r2SCAN+rVV10 gives Rb2KTl3Cl6 [C2/m] an electrons per atom (filled shells, Rb 4p) of 6.0, a band centre from the valence band top (filled shells, Rb 4p) of -9.02 eV, an electrons per atom (filled shells, K 3p) of 6.0, a band centre from the valence band top (filled shells, K 3p) of -11.75 eV, an electrons per atom (filled shells, Tl 6s) of 1.9 and a band centre from the valence band top (filled shells, Tl 6s) of -2.87 eV.

r2SCAN meta-GGA gives monoclinic Ti₂Nb₆Ru [C2/m, no. 12] a volume of 17.2 Å³/atom.

r2SCAN+rVV10 predicts that C22H18CuLu2N2O18 [P-1] has a quadrupole coupling size (Lu) of 492 MHz, a highest NQR line (Lu) of 103 MHz, a field gradient Vzz (Cu) of -8.51 ×10²¹ V/m², a field gradient's asymmetry (Cu) of 0.54, a quadrupole coupling size (Cu) of 45.3 MHz and a highest NQR line (Cu) of 23.7 MHz.

r2SCAN+rVV10 predicts that BaGdCl5 [C2/c] has a Curie Weiss temperature of 1.3 K.

r2SCAN meta-GGA gives monoclinic K₄Tl₃AuO₈ [C2/m, no. 12] a volume of 15.9 Å³/atom.

r2SCAN meta-GGA gives monoclinic MnCu₆Au₂ [C2/m, no. 12] a states at the Fermi level of 0.32 per eV per atom.

r2SCAN meta-GGA gives orthorhombic Cr₂NiRh₆ [Fmmm, no. 69] a resistivity times mean free path along worst axis of 9.77 ×10⁻¹⁶ Ω m² and a spin polarisation of current of 3 %.

r2SCAN meta-GGA gives tetragonal CaScInGa [P4mm, no. 99] a mean Bader basin volume (Ca) of 14.9 Å³, a mean Bader basin volume (Sc) of 13.1 Å³, a mean Bader basin volume (In) of 34.3 Å³ and a mean Bader basin volume (Ga) of 30.2 Å³.

r2SCAN meta-GGA gives rhombohedral silver chromium disulfide (AgCrS₂) [R3̄m, no. 166] an electron mass (in the ab plane) of 0.64 m_e and an electron mass (along c) of 0.65 m_e.

r2SCAN meta-GGA predicts that tetragonal FePt₂Au [P4/mmm, no. 123] has a net moment of 1.02 μB/atom.

HSE06 hybrid DFT predicts that hexagonal sodium iodate (NaIO₃) [P6₃, no. 173] has a theoretical band gap of 5.46 eV.

r2SCAN meta-GGA predicts that orthorhombic BaY₂TiN₄ [Cmcm, no. 63] has a shear modulus of 72.0 GPa, a Young's modulus of 183 GPa, a Poisson ratio of 0.27, a density of 5.45 g/cm³, a hydrostatic bulk modulus of 131 GPa and a universal anisotropy index of 0.35.

r2SCAN meta-GGA predicts that Fr2AgInF6 [Fm-3m] has a bulk over shear modulus of 3.42, a longitudinal sound speed of 3.10 km/s, a transverse sound speed of 1.42 km/s, a mean sound speed of 1.60 km/s, a Debye temperature of 179 K and a minimum lattice thermal conductivity of 0.46 W/(m K).

r2SCAN meta-GGA predicts that tetragonal LaMnCoSi₂ [I4̄m2, no. 119] has an elastic constant (C11) of 186 GPa, an elastic constant (C12) of 40.5 GPa, an elastic constant (C13) of 65.2 GPa, an elastic constant (C33) of 168 GPa, an elastic constant (C44) of 100 GPa and an elastic constant (C66) of 85.0 GPa.

r2SCAN shifted to the HSE06 gap gives orthorhombic CuZnAuO₄ [Imma, no. 74] a theoretical onset above band gap of 0.50 eV, an onset of direct absorption at 10 per μm of 2.12 eV, a direct absorption at 589 nm of 9.0 per μm and an efficiency of an ideal solar cell 0.5 μm thick by direct absorption of 16.8 %.

r2SCAN+rVV10 gives orthorhombic InCrS₃ [Cmc2₁, no. 36] an energy of formation of -0.85 eV/atom.